formula & system & theory & length of its O-Ta bond to the surface (before the kick) [Å] & Bader charge of the kicked O (before the kick) [e] & mean Bader charge of the Ta bonded to it (before the kick) [e] \\
\hline
initially bare cubic TaN(100), then modified (N replaced by O: 2.6 per nm²) & recoil ejection of O from the surface, kick along the outward normal to the O atom, which has 1 O-Ta bond to the surface and is outermost, 0.77 nm² cell at 0 K & r²SCAN & 1.72 & -0.93 & 2.43 \\